DFT results

At the DFT (r2SCAN) level, ZrO2 (polar orthorhombic, Pca2_1) co-doped with Gd on 3.12% and Sc on 3.12% of cation sites, with charge-compensating vacancies on 1.56% of the O sublattice (fully relaxed (zero stress), one Zr30GdScO63 SQS realization, single ferroelectric domain, Voigt axes 1 ∥ long lattice vector and 3 ∥ P counted from fluorite) (remark: not checked against measurements) shows a piezoelectric constant d33 of -1.7 pm/V, a piezoelectric constant d31 of -3.2 pm/V, a piezoelectric constant d32 of -2.7 pm/V, a piezoelectric constant d15 of -3.3 pm/V, a piezoelectric constant d24 of 9.3 pm/V and a piezoelectric constant d33,f of a clamped film (along c) of -3.47 pm/V.